Computed values

crystal & space group & theory & resistivity times mean free path, ρλ (along c) [10⁻¹⁶ Ω m²] \\
\hline
niobium diselenide & P6$_{3}$/mmc & PBE+D3(BJ) & 27.67 \\